We ran r2SCAN's bands with HSE06's correction to the gap (with spin-orbit coupling) on tetragonal MgBeSn$_{2}$P$_{4}$ (space group I-4, No. 82) (temperature: 900, carriers: electrons, doping: 19) and found that its calculated band gap with spin-orbit coupling is 1.87 eV. When tetragonal Mg$_{30}$NbVO$_{32}$ (space group P4/mmm, No. 123) is calculated with r2SCAN+U, the calculated band gap with spin-orbit coupling is 1.44 eV. We ran HSE on MgCd7O8 (space group P3m1) and found that its calculated band gap with spin-orbit coupling is 1.43 eV, its density is 6.22 g/cm³ and its energy above competing phases is 33 meV/atom.